Calculated properties

- monoclinic O$_{2}$Zr, Te$_{\mathrm{O}}$ center, charge -1, spin 1/2, on the O site with 3 Zr at a mean 2.09 Å, about C1 symmetry, nucleus: Te with 4 Zr at 2.60 to 2.93 Å and 5 O at 2.71 to 2.99 Å, part of the defect, 2.6 Å from the atom with the most spin: PBEsol on HSE06 geometries net unpaired spin inside the atomic Voronoi polyhedron 0.011 electrons
- corundum (Al$_{2}$O$_{3}$), V$_{\mathrm{Al}}$-Hf$_{\mathrm{Al}}$, charge -3, spin 1/2, about C1 symmetry, nucleus: Al with 6 O at 1.81 to 2.00 Å, 3.42 Å from the atom with the most spin: PBEsol on HSE06 geometries net unpaired spin inside the atomic Voronoi polyhedron 0.004 electrons
- monoclinic HfO$_{2}$ in P2$_{1}$/c, vanadium substitutional on Hf, charge +2, spin 1/2, about C1 symmetry, nucleus: V with 6 O at 1.73 to 2.25 Å, part of the defect, 2.85 Å from the atom with the most spin: HSE06 (remark: a lower, rearranged state exists) net unpaired spin inside the atomic Voronoi polyhedron -0.020 electrons, PAW-sphere s spin population of the atom -0.001 electrons, l = 1 component of the spin population in the atom's PAW sphere -0.001 electrons, d-orbital spin population in the atom's PAW sphere -0.019 electrons
- HfZrO$_{4}$ (hafnium zirconium oxide) in Pc, Y$_{\mathrm{Hf}}$-Sc$_{\mathrm{Hf}}$, polar orthorhombic phase, Hf and Zr in alternate (001) planes, charge -1, spin 1/2, about C1 symmetry, nucleus: Hf with 7 O at 2.08 to 2.23 Å, 3.58 Å from the atom with the most spin: DD-PBE0 on HSE06 geometries (remark: this charge is never the stable one) net unpaired spin inside the atomic Voronoi polyhedron -0.004 electrons
- wurtzite AlN in P6$_{3}$mc, Sr$_{\mathrm{Al}}$ center, charge +2, spin 3/2, about Cs symmetry, nucleus: Sr with 5 N at 2.26 to 2.93 Å, part of the defect, 2.3 Å from the atom with the most spin: HSE06 (remark: the ground state is unsure) net unpaired spin inside the atomic Voronoi polyhedron 0.150 electrons, PAW-sphere s spin population of the atom 0.052 electrons, l = 1 component of the spin population in the atom's PAW sphere 0.056 electrons, d-orbital spin population in the atom's PAW sphere 0.135 electrons, atomic f spin population ρ$_{f}$ (PAW sphere) 0.015 electrons
- Si-I, Bi$_{\mathrm{Si}}$-Au$_{\mathrm{Si}}$, charge -1, spin 1/2, about C1 symmetry, nucleus: Bi with 3 Si at 2.62 Å and 1 Au at 2.78 Å, part of the defect, 3.81 Å from the atom with the most spin: r²SCAN on HSE06 geometries net unpaired spin inside the atomic Voronoi polyhedron 0.005 electrons
- β-N$_{4}$Si$_{3}$, Ti$_{\mathrm{Si}}$-Mg$_{\mathrm{Si}}$, charge -1, spin 1/2, about C1 symmetry, nucleus: Si with 4 N at 1.72 to 1.74 Å, 1.74 Å from the atom with the most spin, the lower in isotropic coupling's size of 2 such: PBEsol on HSE06 geometries net unpaired spin inside the atomic Voronoi polyhedron 0.007 electrons
- cubic GaP, H$_{\mathrm{i}}$-Te$_{\mathrm{P}}$, charge +1, spin 1/2, about Cs symmetry, nucleus: P with 4 Ga at 2.36 Å, 2.36 Å from the atom with the most spin: HSE06 (remark: this charge is never the stable one) net unpaired spin inside the atomic Voronoi polyhedron 0.039 electrons, PAW-sphere s spin population of the atom 0.003 electrons, l = 1 component of the spin population in the atom's PAW sphere 0.016 electrons, d-orbital spin population in the atom's PAW sphere 0.002 electrons